DFT results

According to r2SCAN+rVV10, NaTlCa2Br6 (R3, #146) has a Ca–Br nearest-neighbor distance of 2.85 Å, a Na–Br nearest-neighbor distance of 2.98 Å and a Tl–Br nearest-neighbor distance of 3.20 Å.